r2SCAN with HSE06 band edges run on tetragonal PbTiO3 (P4mm), Zn in an interstitial position (Zn_i) (remark: a lower state may be missing) finished: zero-phonon transition energy for hole capture by the q = +1 defect = 2.86 eV, Franck-Condon shift d_FC for capture of a hole by a center of charge +1 = 1.11 eV, mean phonon energy of the q → q + 1 hole-capture transition with q = +1 = 78 meV, lower limit on the Huang–Rhys factor for hole capture by a center of charge +1 = 14.3, classical hole capture barrier from the configuration coordinate diagram (initial charge +1) = 0.68 eV, luminescence band width at 300 K for capture of a hole by the defect with charge +1 = 0.73 eV
HSE06 hybrid DFT run on wurtzite AlN, Ag substituting for Al (Ag_Al) finished: zero-phonon line (ZPL) for electron capture at q = -1 = 3.12 eV, reorganization energy for electron capture by the q = -1 defect = 0.60 eV, average vibrational quantum for electron capture by a centre of charge -1 = 76 meV, Huang–Rhys factor (lower bound) for electron capture in the -1 charge state = 7.9, classical barrier for electron capture by multiphonon emission at a center of charge -1 = 2.63 eV, free-to-bound emission peak (radiative electron capture, initial q = -1) = 2.52 eV
r2SCAN with HSE06 band edges run on ZrO2 (P4_2/nmc), Hf substituting for Zr (Hf_Zr) (remark: the carriers may be the host's own; a charge may not be stable) finished: zero-phonon line (ZPL) for electron capture at q = +2 = 3.99 eV, reorganization energy for electron capture by the q = +2 defect = 3.36 eV, average vibrational quantum for electron capture by a centre of charge +2 = 65 meV, Huang–Rhys factor (lower bound) for electron capture in the +2 charge state = 51.7, classical barrier for electron capture by multiphonon emission at a center of charge +2 = 0.03 eV
r2SCAN with HSE06 band edges run on zinc-blende CdS (F-43m), Co in an interstitial position (Co_i) (remark: a lower state may be missing) finished: zero-phonon transition energy for hole capture by the q = +1 defect = 1.26 eV, Franck-Condon shift d_FC for capture of a hole by a center of charge +1 = 0.90 eV, mean phonon energy of the q → q + 1 hole-capture transition with q = +1 = 15 meV, lower limit on the Huang–Rhys factor for hole capture by a center of charge +1 = 59.4, classical hole capture barrier from the configuration coordinate diagram (initial charge +1) = 0.04 eV
DD-RSH-CAM run on HfZrO4 (Cmmm), interstitial Zn (remark: a lower state may be missing; a less sure level; a charge may not be stable; this method missed its lab check on levels) finished: zero-phonon transition energy for hole capture by the q = +1 defect = 5.81 eV, Franck-Condon shift d_FC for capture of a hole by a center of charge +1 = 1.13 eV, mean phonon energy of the q → q + 1 hole-capture transition with q = +1 = 76 meV, lower limit on the Huang–Rhys factor for hole capture by a center of charge +1 = 14.7, classical hole capture barrier from the configuration coordinate diagram (initial charge +1) = 4.88 eV, emission maximum assuming radiative hole capture by a center of charge +1 = 4.69 eV
r2SCAN with HSE06 band edges run on ZnInGaO4 (R3m), Mn substituting for Ga (Mn_Ga) (remark: this method missed its lab check on levels) finished: zero-phonon line (ZPL) for electron capture at q = +1 = 1.99 eV, reorganization energy for electron capture by the q = +1 defect = 0.98 eV, average vibrational quantum for electron capture by a centre of charge +1 = 75 meV, Huang–Rhys factor (lower bound) for electron capture in the +1 charge state = 13.1, classical barrier for electron capture by multiphonon emission at a center of charge +1 = 0.26 eV, full width at half maximum of the emission band at 300 K for electron capture at charge +1 = 0.67 eV
DD-RSH-CAM run on 2H-WS2 (P6_3/mmc), Hf substituting for W (Hf_W) finished: zero-phonon line (ZPL) for electron capture at q = -1 = 0.83 eV, reorganization energy for electron capture by the q = -1 defect = 0.01 eV, free-to-bound emission peak (radiative electron capture, initial q = -1) = 0.81 eV, full width at half maximum of the emission band at 300 K for electron capture at charge -1 = 0.06 eV
DD-RSH-CAM run on AlSb (F-43m), interstitial Ti (remark: a lower state may be missing; a less sure level; this method missed its lab check on levels) finished: zero-phonon line (ZPL) for electron capture at q = +2 = 1.34 eV, reorganization energy for electron capture by the q = +2 defect = 0.11 eV, average vibrational quantum for electron capture by a centre of charge +2 = 34 meV, Huang–Rhys factor (lower bound) for electron capture in the +2 charge state = 3.1, classical barrier for electron capture by multiphonon emission at a center of charge +2 = 3.62 eV, free-to-bound emission peak (radiative electron capture, initial q = +2) = 1.24 eV
HSE06 hybrid DFT run on zinc-blende GeSi, Ta substituting for Ge (Ta_Ge) finished: zero-phonon line (ZPL) for electron capture at q = 0 = 0.55 eV
r2SCAN with HSE06 band edges + a polaron self-interaction correction run on monoclinic HfO2 (P2_1/c), Ba substituting for Hf (Ba_Hf) finished: zero-phonon line (ZPL) for electron capture at q = -1 = 3.89 eV, reorganization energy for electron capture by the q = -1 defect = 1.28 eV, average vibrational quantum for electron capture by a centre of charge -1 = 69 meV, Huang–Rhys factor (lower bound) for electron capture in the -1 charge state = 18.7, classical barrier for electron capture by multiphonon emission at a center of charge -1 = 1.32 eV, full width at half maximum of the emission band at 300 K for electron capture at charge -1 = 0.75 eV
HSE06 hybrid DFT run on 2H-MoS2 (P6_3/mmc), Rh substituting for Mo (Rh_Mo) finished: zero-phonon line (ZPL) for electron capture at q = 0 = 0.77 eV, reorganization energy for electron capture by the q = 0 defect = 0.14 eV, average vibrational quantum for electron capture by a centre of charge 0 = 23 meV, Huang–Rhys factor (lower bound) for electron capture in the 0 charge state = 5.8, classical barrier for electron capture by multiphonon emission at a center of charge 0 = 0.75 eV, free-to-bound emission peak (radiative electron capture, initial q = 0) = 0.64 eV
HSE06 hybrid DFT run on GaAl7N8 (Cm), Ta in an interstitial position (Ta_i), ordered alloy (remark: a lower state may be missing; a charge may not be stable; this method missed its lab check on levels) finished: zero-phonon transition energy for hole capture by the q = +2 defect = 2.96 eV, Franck-Condon shift d_FC for capture of a hole by a center of charge +2 = 0.64 eV, mean phonon energy of the q → q + 1 hole-capture transition with q = +2 = 82 meV, lower limit on the Huang–Rhys factor for hole capture by a center of charge +2 = 7.8, classical hole capture barrier from the configuration coordinate diagram (initial charge +2) = 2.09 eV, emission maximum assuming radiative hole capture by a center of charge +2 = 2.32 eV